Crystal, Space group, Case, Functional, net spin moment [μB/atom]
Sr2Ag2NiO2Se2, "I4/mmm, #139", -, DFT-PBEsol, 0.1
Nb3ReSe8, Cm, -, mBEEF, 0.0
Fe6GeGa, "P-6m2, #187", -, DFT-PBEsol, 1.6
LiTiTe2, "P-3m1, #164", "(11-20)-oriented surface, slab thickness = 9.7 Å", DFT-PBEsol, 0.0
CaMnF6, "Fm-3m, #225", "(001)-oriented surface, slab thickness = 8.1 Å", DFT-r2SCAN, 0.4
Ru2CoAl3, "P4/mmm, #123", "(101)-oriented surface, slab thickness = 8.4 Å", HISS, 0.3
Ca2VO4, "Pbam, #55", -, DFT-r2SCAN, 0.1
PdNi4, -, "(110)-oriented film, ~9 Å thick ({100} of the parent cubic lattice), outermost Pd replaced by Au", DFT-r2SCAN, 0.6